Crystal, Space group, System, Method, Remark, Result
MgMoN2, P63/mmc, "Ag substituting for Mo, 1 in 8", PBEsol+SOC, "doubtful: the moment doesn't fit the electron count, so bands are partly filled on this k-mesh", theoretical occupied-unoccupied gap 0.000 eV
BaSrZn2SiSn, "P3m1, no. 156", "neutral Vac_{Zn} defect (next to 3 Sn), 24-atom host supercell, chemical potentials taken from the elemental phases", HSE06 hybrid DFT, doubtful: it includes the strain energy of another functional's geometry, ΔE_f 1.0 eV
Sr2Au4CuSi3, "P-4m2, no. 115", "neutral Vac_{Au} defect (site 2 of 3), 30-atom host supercell, chemical potentials taken from the elemental phases", DFT (PBEsol), -, ΔE_f 1.3 eV
LiRh4GaO8, "F-43m, no. 216", "neutral Ga_{Rh} defect, 56-atom host supercell, chemical potentials taken from the elemental phases", BLYP, doubtful: it includes the strain energy of another functional's geometry, ΔE_f -2.6 eV
Fr2TlTaO4, "Imm2, no. 44", -, r2SCAN+D3(BJ)-ATM, -, ΔE_f -2.2 eV per atom
ordered In0.5Ga0.5N, -, "film with its surfaces parallel to the (100) planes, approximately 8 Å in thickness, {11-20}-oriented in the parent hexagonal frame, yttrium in place of the outermost indium", vdW-DF3-opt2, -, ionization potential 4.2 eV
AlAsSiS, P3m1, "sheet, 1 layer", HSE06+D3, -, effective mass of electrons 0.65 m0
Sc5SiTe5, P-1, "neutral Te vacancy (site 1 of 3), 33-atom cell, from the pure elements", HSE06 hybrid DFT, doubtful: it includes the strain energy of another functional's geometry, ΔE_f 3.7 eV